Calculated properties

Compound	System	Method	Remark	Ti 2p3/2 binding energy shift relative to the substrate peak [eV]
clean anatase TiO2(101) surface	surface Ti atom (bonded to 5 O, and to Cl of the adsorbate; 0.6 Å below the adsorbate-free surface's top heavy atom) beside reacted SiHCl3 (split into Cl2HSi (on O and Ti) and Cl (on Ti)), 0.86 nm⁻² coverage	HSE06 ΔSCF on r²SCAN+rVV10 geometries	its lab check passed, but had no case like this; other products may be lower; less sure for a transition metal in a compound	0.15